Computed values

| compound | space group | theory | remark | mixing enthalpy with respect to Fm-3m ZrN and Fm-3m NbN [meV per atom] |
|---|---|---|---|---|
| ZrNb3N4 | Pm-3m, no. 221 | PET-MAD-S 1.6 (machine-learned potential) | doubtful: the cell and its end members may not have kept one structure | 25.46 |
| Zr3NbN4 | Pm-3m, no. 221 | HSE06 hybrid DFT | doubtful: the cell and its end members may not have kept one structure | 23.38 |
| ZrNbN2 | P4/mmm | RPA@r2SCAN | doubtful: the cell and its end members may not have kept one structure | 9.329 |